Calculated properties

formula & space group & case & method & remark & result \\
\hline
HfSbSc & P4/nmm & neutral argon interstitial, 24-atom cell, from the pure elements & hybrid DFT (HSE06) & doubtful: it includes the strain energy of another functional's geometry & formation energy 5.46 eV \\
Nb3TaCo4Si4 & Pmm2 & - & hybrid DFT (HSE06) & - & density of states within about 0.4 eV of the Fermi level 0.289 states/eV per atom; spin polarisation near the Fermi level 5.79 %; largest spin moment on one atom 2.112 μB \\
Co4Ag4Cu3Ru & Cm & - & hybrid DFT (HSE06) & doubtful: it includes the strain energy of another functional's geometry & formation energy 0.18 eV per atom \\
NaAgC2 & P4/mmm & (110) surface, 13.1 Å film & TASK & - & ionization energy 5.42 eV \\
AlHf$_2$Ni$_2$Sb & I-42d & - & DFT (PBEsol) & - & electron effective mass 0.51 electron masses \\
CuPtSb & F-43m & - & DFT (r2SCAN) & - & lattice constant a 6.093 Å \\
α-Na$_2$O$_4$U & - & strontium replacing sodium, 1 in 8 & DFT (PBEsol) & - & lattice constant a 5.765 Å; lattice constant b 9.881 Å; lattice constant c 3.494 Å; mean distance from the doped site to its 7 nearest neighbours 2.514 Å; change in volume per atom 2.690 % \\
As$_4$CdGaInSi & I-4 & - & DFT (PBEsol) & - & transverse speed of sound in a polycrystal 2.502 km/s; elastic Debye temperature 285.6 K \\
Ag$_7$Al$_3$ & P1 & neutral silver vacancy (site 5 of 7), 30-atom cell & DFT (r2SCAN) & - & mean outward shift of the defect site's first shell of neighbours -0.053 Å; largest shift of a host atom 0.192 Å \\
SrMgZn & - & (001) film, about 8 Å thick (on the ordered crystal's own axes) & LDA+U+SOC & - & density of states within about 0.2 eV of the Fermi level 0.753 states/eV per atom \\
O$_3$PtSr & R-3 & - & DFT (r2SCAN) & - & computed band gap 1.76 eV \\
Mg$_4$Zn$_3$(0001) surface & P6$_3$/m & 9.2 Å film & optB88-vdW & - & work function 3.38 eV \\
MoS$_4$Ta & R3m & iron replacing tantalum, 1 in 4 & PET-OMat-S (machine-learned potential) & doubtful: it includes the strain energy of another functional's geometry & substitution energy 1.75 eV \\
AgBiF$_4$(110) surface & I4$_1$md & 10.8 Å film & BLYP & - & electron affinity 3.59 eV \\
PPdSr & I4$_1$md & boron replacing phosphorus, 1 in 10 & PBEsol+DMFT & - & largest lasting moment of a d shell in the paramagnet 0.030 μB; largest instantaneous moment of a d shell 0.717 μB \\
AgBaS$_2$ScSe & Cmcm & - & r2SCAN+rVV10 & - & formation energy -1.76 eV per atom \\
CuHf$_2$Zn$_6$ & P-3m1 & neutral zinc-on-hafnium antisite, 27-atom cell & DFT (r2SCAN) & - & mean outward shift of the defect site's first shell of neighbours 0.007 Å; largest shift of a host atom 0.159 Å \\
CLaZn & C2/m & - & HSE12s & - & density of states within about 0.4 eV of the Fermi level 0.589 states/eV per atom \\
AgCa$_2$CuLa$_2$Pd$_2$ & Cm & - & AM05 & doubtful: it includes the strain energy of another functional's geometry & energy of mixing from CaLaPdCu and CaLaPdAg in the Amm2 structure 2.795 meV/atom \\
CaCu$_2$Ni$_3$ & P6/mmm & cobalt replacing nickel, 1 in 18 & DFT (r2SCAN) & doubtful & net spin moment of the cell 5.491 μB \\
AgBaZn$_2$ & R-3m & - & DFT (PBEsol) & - & bulk modulus 44 GPa \\
Cr$_2$O$_6$Re(100) surface & P4$_2$/mnm & 6.7 Å film & SevenNet-0 (machine-learned potential) & - & surface energy 1.08 J/m² \\
HfNb$_2$O$_8$Ta & Pmmm & - & DFT (PBEsol) & - & density of states within about 0.4 eV of the Fermi level 0.450 states/eV per atom \\
FeCo4Si3 & Cmmm & - & PET-OMat-S (machine-learned potential) & - & volume 10.7 Å³ per atom \\
BIr(11-20) surface & P-6m2 & 13.6 Å film & DFT (PBEsol) & - & density of states within about 0.2 eV of the Fermi level 0.439 states/eV per atom \\
Rb2NbBr2I4 & C2/m & - & DFT (PBEsol) & doubtful: a missing or small moment may come from starting with too little spin, or none & formation energy -1.23 eV per atom \\
C$_3$OTi$_4$ & Cmmm & neutral carbon vacancy (site 1 of 2), 32-atom cell, from the pure elements & DFT (PBEsol) & - & formation energy 1.84 eV \\
BaRuIrGe2 & I-4m2 & - & hybrid DFT (HSE06) & doubtful: it includes the strain energy of another functional's geometry & formation energy -0.66 eV per atom \\
SnTi$_3$ & Pm-3m & copper replacing tin, 1 in 8 & DFT (r2SCAN) & - & substitution energy 1.29 eV \\
Ca2Ir2Ga & Immm & (100) surface, 6.0 Å film & DFT (PBEsol) & doubtful & density of states within about 0.2 eV of the Fermi level 0.720 states/eV per atom \\
D019 Fe$_3$Ge(10-10) surface & P6$_3$/mmc & 4.4 Å film & DFT (r2SCAN) & - & magnetic moment 1.91 μB per atom \\
AuGaMg$_2$Sr(100) surface & I4mm & 6.6 Å film & hybrid DFT (HSE06) & doubtful: it includes the strain energy of another functional's geometry & surface energy 0.83 J/m² \\